DFT results

Q: What does PET-OMat-S (machine-learned potential) give for Sc2Al3BN6 (R3)?
A: The lowest optical phonon frequency at Γ (imaginary shown as negative) is 189.7 cm-1.

Task: estimate the r²SCAN result for Pb4HgSTe4 (I4mm).
Answer: calculated electronic band gap 0.0 eV

Task: estimate the HSE06 result for Pb2FeBiO6 (Fm-3m).
Answer: net magnetization 0.5 Bohr magnetons per atom

Task: estimate the PBEsol result for HfTi3SiC2 (Cmcm).
Answer: density of states within about 0.4 eV of the Fermi energy 0.470 states/eV per atom